Computed values

- CdNaCsS₂ [I-4m2, tetragonal]: r2SCAN shear modulus 13 GPa, elastic modulus (E) 33 GPa
- tantalum tetratelluride (TaTe₄) [P4/mcc, tetragonal]: r2SCAN+rVV10 shear modulus 24.5 GPa, elastic modulus (E) 62 GPa
- Ni₂ZnO₄ [I4₁/a, tetragonal]: r2SCAN+U shear modulus 69 GPa, elastic modulus (E) 185 GPa
- Sn₈Pr₄Li [Pmm2, orthorhombic]: r2SCAN shear modulus 35 GPa, elastic modulus (E) 88 GPa
- AlGa₄Co [I4/mcm, tetragonal]: r2SCAN shear modulus 42 GPa, elastic modulus (E) 110 GPa
- Ni₁₂CaB₆ [R-3m, rhombohedral]: r2SCAN shear modulus 104.5 GPa, elastic modulus (E) 266 GPa
- Ti₃SiN₂ [P6₃/mmc, hexagonal]: r2SCAN shear modulus 138 GPa, elastic modulus (E) 342 GPa
- Th2Zn17-type Al₂Fe₁₅Sm₂ [R-3m, rhombohedral]: r2SCAN shear modulus 63 GPa, elastic modulus (E) 162 GPa
- Sr2BN2F [Pnma]: r2SCAN shear modulus 22 GPa, elastic modulus (E) 61 GPa
- Ga₂Mg₂SrN₄ [C2/m, monoclinic]: r2SCAN shear modulus 73 GPa, elastic modulus (E) 184 GPa
- Al₃Ni₂Tm [P6/mmm, hexagonal]: r2SCAN shear modulus 81 GPa, elastic modulus (E) 200 GPa
- Sn₂BaCl₆ [P-31m, trigonal]: r2SCAN+rVV10 shear modulus 6 GPa, elastic modulus (E) 17 GPa
- ZnFeMn₆N₂ [P4/mmm, tetragonal]: r2SCAN shear modulus 86 GPa, elastic modulus (E) 213 GPa
- OsGd₃ [Pnma, orthorhombic]: r2SCAN shear modulus 26 GPa, elastic modulus (E) 68 GPa
- Ba₂NF [R-3m, rhombohedral]: r2SCAN+rVV10 shear modulus 27 GPa, elastic modulus (E) 69 GPa
- Cd₃CaO₄ [Cmmm, orthorhombic]: r2SCAN shear modulus 57 GPa, elastic modulus (E) 151 GPa
- Cr₂Zr [Cmcm, orthorhombic]: r2SCAN shear modulus 47 GPa, elastic modulus (E) 118 GPa
- Mn₂LiP₅O₁₆ [Pc, monoclinic]: r2SCAN+U shear modulus 23 GPa, elastic modulus (E) 60 GPa
- ZnSO4 [Pnma]: r2SCAN shear modulus 39 GPa, elastic modulus (E) 101 GPa
- CoLaGeN [P4/nmm, tetragonal]: r2SCAN shear modulus 73 GPa, elastic modulus (E) 187 GPa
- Ga₃Fe₂Mn [Cmmm, orthorhombic]: r2SCAN shear modulus 66 GPa, elastic modulus (E) 169 GPa
- Ga₃CuIr₄ [I4/mmm, tetragonal]: r2SCAN shear modulus 102 GPa, elastic modulus (E) 269 GPa
- Li₂ScHP₂O₈ [P2₁, monoclinic]: r2SCAN shear modulus 52 GPa, elastic modulus (E) 132 GPa
- Fe₂P₃O₁₀ [P2₁/m, monoclinic]: r2SCAN+U shear modulus 47 GPa, elastic modulus (E) 123 GPa